Computed values

Within revPBE+D3(BJ)+SOC, Cu6SeS5 in P3m1 (at 1.5 GPa) is found to have a density of states within about 0.4 eV of the Fermi level of 0.330 states/eV per atom.

MoWFe2Ga4Ge4 in I-42m was studied in r2SCAN, where its density of states within about 0.4 eV of the Fermi level equals 0.343 states/eV per atom, its spin polarisation near the Fermi level equals -36.76 % and its largest spin moment on one atom equals 2.199 μB.

Ga4FeAgSe8 in C2 (shear strain of +2.25% between the [010] and [100] directions) was studied in PBE, where its density of states within about 0.4 eV of the Fermi level equals 0.360 states/eV per atom, its spin polarisation near the Fermi level equals -4.86 %, its largest spin moment on one atom equals 3.222 μB, its energy relative to the unstrained cell equals 0.837 meV/atom and its shear stress equals 0.485 GPa.

Ba4As3 in I-43d (-3% uniaxial strain along [001]) was studied in PBEsol, where its density of states within about 0.4 eV of the Fermi level equals 0.647 states/eV per atom, its energy relative to the unstrained cell equals 6.036 meV/atom and its uniaxial stress, positive in tension equals -1.839 GPa.

HfZrN2 in Pmma was studied in PBEsol, where its density of states within about 0.4 eV of the Fermi level equals 0.253 states/eV per atom and its energy relative to the P-6m2 order equals 2.144 meV/atom.

Fe6NbGe6 in P6/mmm (spin polarisation off) was studied in PBE (remark: doubtful), where its density of states within about 0.4 eV of the Fermi level equals 1.458 states/eV per atom.

Within PBEsol, W3CsO9 in P6/mmm is found to have a density of states within about 0.4 eV of the Fermi level of 0.121 states/eV per atom.

AuCoSe4 in P2_1/c ((001) in-plane biaxial strain of +1%) was studied in LDA, where its density of states within about 0.4 eV of the Fermi level equals 0.553 states/eV per atom.